Calculated properties

GGA-PBE run on Mn2Fe7Pt3Si8 (P4/mmm) finished: maximum magnetic moment on an individual atom = 3.43 μ_B, saturation magnetic polarisation Js = 0.00 T, magnitude of the spin polarisation P at the Fermi energy = 0.0 %, magnetic energy difference ΔE = E_other − EFM (lowest-energy other order) = -331 meV per magnetic atom
r²SCAN run on NaBaYF6 (P-6) finished: ρ_calc = 4.74 g/cm3, decomposition energy (negative if stable) = 53 meV/atom, cohesive energy per atom = 5.41 eV/atom
the Bethe-Salpeter equation (on r2SCAN's bands) run on CdMoTeO6 (P-421m), gap: HSE06 finished: Eb^BSE (lowest singlet exciton) = 0.820 eV, energy offset ΔE of the lowest optically bright exciton from the lowest singlet state = 0.000 meV, total oscillator strength of the lowest bright exciton = 1.41 per nm³, f_osc (first bright exciton, optimal polarization) = 2.1 per nm³, E(S1) − E(T1) = 710.5 meV
GGA-PBE run on KTlF4 (I4_1/a) finished: formation energy from the elements = -2.14 eV/atom